DFT results

With r2SCAN+rVV10, we obtain for SrMn2Sb2 in P-3m1 a net spin moment of 0.00 μB per atom. Calculations on the Ni4Nb(011) surface in No. 74 (no spin) with r2SCAN meta-GGA yield a work function of 4.63 eV. Calculations on interstitial hydrogen (H_i) in Pt6Ca2Ge in No. 12 with r2SCAN meta-GGA yield a binding energy E_b of one inserted H atom of -0.02 eV, an effective volume of one added hydrogen atom of 3.7 Å^3 and a net spin moment change of the simulation cell after inserting one hydrogen atom of 0.00 μB. With r2SCAN meta-GGA, we obtain for the weberite-type GaMgAg2F7(013) surface a surface energy per unit area of 0.62 J m⁻². With an optimally tuned hybrid with spin-orbit coupling, we obtain for Pb2GeS4 in No. 14 a computed bandgap energy of 2.73 eV. Measurements on it find a band gap of 2.29 eV (α, monoclinic). With r2SCAN meta-GGA, we obtain for CeSnOS2 in P4/nmm a bulk modulus of 63 GPa. Calculations on the Nb3GeC(131) surface in No. 63 with r2SCAN meta-GGA yield a work function of 4.15 eV. Calculations on LaCa2Si4 in No. 71 with r2SCAN, Reuss's bound at 300 K yield a r2SCAN Reuss-averaged bulk modulus at room temperature of 64.6 GPa. With r2SCAN meta-GGA, we obtain for Al8Mn4Tm in No. 139 (remark: 4f moments left out) a site magnetic moment (max.) of 2.69 μB, a saturation magnetization of 0.00 T, an absolute spin polarisation at the Fermi level of 0.00 % and a magnetic energy difference ΔE = E_other − E_FM (lowest-energy other order) of -28 meV per magnetic atom. Calculations on TiZn2O4 in No. 74 with r2SCAN meta-GGA yield a crystal density of 5.34 g/cm³, an E_hull (compound itself excluded from the hull) of 31 meV/atom and an atomization energy per atom of 5.05 eV/atom. In the lab, TiZn2O4 (spinel, Fd-3m) shows a density of 5.32 g/cm³ (X-ray density). Calculations on the Zn2ZrHf(110) surface in No. 225 with r2SCAN meta-GGA yield a H2O adsorption energy ΔE_ads in the molecular state from r2SCAN of -1.07 eV. With HSE06 hybrid DFT, we obtain for Ca3V2O8 in C2/m a net spin moment of 0.00 μB per atom.